Calculated properties

Calculations on RbBiS2 (R-3m) with r2SCAN+rVV10 yield an electron DOS mass mde of 0.40 m₀, an effective conduction band density of states (300 K) of 6.5e+18 cm⁻³, an energy offset of the second conduction band from the first of 1.37 eV, a hole mass of 1.4 m₀, a mh* (DOS) of 9.8 m₀ and an effective density of states at the valence band edge at 300 K of 7.7e+20 cm⁻³.